HSE06 predicts that Bi$_{12}$O$_{20}$Ru (I23) has a calculated band-gap energy of 2.06 eV.
HSE06 gives monoclinic LiO$_2$Y a calculated band-gap energy of 5.81 eV.
r²SCAN gives Lu$_5$SbTe$_5$ (C2/m) a calculated band-gap energy of 0.00 eV.
r²SCAN predicts that Sc5MgZn6 (Immm) has a calculated band-gap energy of 0.00 eV.